DFT results

compound	case	theory	remark	result
gaseous ClO2⁺	singlet, cation of: chlorine dioxide	ωB97X-D3(BJ)	-	Hirshfeld charge on the Cl atom 0.89 e; Hirshfeld charge on each O atom 0.06 e
gaseous C2H3Cl⁻	doublet, in loosely held pieces, anion of: chloroethylene	ωB97X-D3(BJ)	the ion is at best metastable	Hirshfeld charge on the Cl atom -0.83 e; Hirshfeld spin population on the Cl atom 0.01